DFT results

CuHf (Cmme, orthorhombic) was studied in r2SCAN, where its computed VBM–CBM gap equals 0.0 eV.